Computed values

- CaMnF5 [C2/c], Zn substituting for Mn, 1 in 4: vdW-DF2 (remark: not the ground state) total magnetization of the cell 11 μB, maximum site-projected spin moment 3.315 μB
- Hf₂ZrN₂ [R3m, no. 160], carbon at the nitrogen position (site 1 of 2), 1-in-14 replacement: r²SCAN+D3(BJ)-ATM DOS within ~0.4 eV of EF 0.558 states/eV per atom
- ordered Al₂Se₀.₅S₂.₅ [Cm, no. 8]: LMBJ directional harmonic mean hole mass ⟨1/mh*⟩⁻¹ 0.951 m₀
- Ti3NbSi2 [Fmm2]: PET-OMat-S (machine-learned potential) transverse acoustic velocity vT in polycrystalline form 4.274 km/s, Debye characteristic temperature from elastic data 562.4 K
- Ge₄C [P1̄, no. 2], indium at the germanium position (site 4 of 4), 1-in-24 replacement: HSE03 DOS within ~0.4 eV of EF 0.066 states/eV per atom
- Ga₇N₂P₃As₂ [P1, no. 1], carbon at the nitrogen position (site 2 of 2), 1-in-4 replacement: r2SCAN lattice parameter a 3.630 angstrom, cell length b 6.450 angstrom, unit-cell edge length c 11.24 angstrom, average distance from the dopant site to its 4 nearest neighbors 2.013 angstrom, volumetric strain based on volume per atom 0.078 %
- CoNiCu₃, (112̄0) slab, approx. thickness 7 Å, Pt instead of the outermost Co: HSE06 DOS within ~0.2 eV of EF 0.269 states/eV per atom, spin polarisation in the vicinity of the Fermi level -4.64 %, maximum site-projected spin moment 2.208 μB
- Ti₄MnIr [P4/mmm, no. 123], ruthenium at the iridium position, 1-in-4 replacement: PBEsol energy of substitution 0.5 eV
- molybdenum digermanide(0001) surface [P6₂22, no. 180], 11.2 Å thick layer: PBEsol work function φ 4.4 eV
- AuAgSb [F-43m], (110) surface, 18.2 Å film: HSEsol DOS within ~0.2 eV of EF 0.338 states/eV per atom
- Bi₂Se₂Te(100) surface [Immm, no. 71], 6.4 Å thick layer: PBEsol work function φ 5.1 eV
- hafnium disulfide, niobium at the hafnium position in a sheet, 1-in-16 replacement: TM work function φ 5.4 eV
- W2Pt3Pd [Pmm2]: EAM (force field) (remark: without LO-TO splitting) highest Γ-point phonon frequency 170 cm-1
- CuBiSeTe [R3̄m, no. 166]: r²SCAN+rVV10 calculated electronic band gap 0.6 eV
- La₂Hf₃O₉ [I23, no. 197]: HSE06 calculated largest energy gap near the Fermi level 4.380 eV, calculated E_gap (HOMO-LUMO) 4.380 eV
- Mg₃Cd₃STe₅ [P3m1, no. 156], neutral vacancy on the tellurium sublattice (site 3 of 5), 48 atoms/cell: HSE06 calculated largest energy gap near the Fermi level 1.565 eV, calculated E_gap (HOMO-LUMO) 1.565 eV
- trilayer nickelate La438: r2SCAN (remark: doubtful: two programs disagree under PBEsol) DOS within ~0.4 eV of EF 0.192 states/eV per atom
- LaY₅As₆ [C2/m, no. 12]: r²SCAN+SOC DOS within ~0.4 eV of EF 0.085 states/eV per atom
- In6AlPAs6 [Imm2], S substituting for As (site 3 of 3), 1 in 12: r2SCAN lattice parameter a 4.244 angstrom, cell length b 30.00 angstrom, unit-cell edge length c 6.010 angstrom, average distance from the dopant site to its 4 nearest neighbors 2.649 angstrom, volumetric strain based on volume per atom 0.554 %
- CaP [P-62m], As substituting for P (site 2 of 2), 1 in 36: HSE06 lattice parameter a 7.650 angstrom, unit-cell edge length c 5.717 angstrom, mean distance between the dopant and the closest atom 2.416 angstrom, volumetric strain based on volume per atom 0.249 %
- ordered CsZn₀.₇₅Cd₀.₂₅As [I4̄2m, no. 121]: PBEsol ΔEf -0.4 eV per atom
- Ga2SeS [R3m], sheet, 2 layers: LDA (remark: doubtful) ionization energy 5.6 eV
- rubidium silanide [P2₁/m, no. 11]: PBEsol (remark: without LO-TO splitting) highest Γ-point phonon frequency 1868 cm-1
- HfZr3NbN5 [R3m], neutral Zr vacancy (site 3 of 3), 30-atom cell: HSE06 DOS within ~0.4 eV of EF 0.268 states/eV per atom